First-principles data

hybrid DFT (HSE06) run on Cs2Zn3SnP4 [Cm] finished: calculated Eg (direct) = 0.82 eV
r²SCAN+rVV10 run on AgCuGa2O4 (silver copper gallium oxide) [P-6m2], (20-21) surface (remark: may be polar) finished: surface formation energy = 1.29 J/m²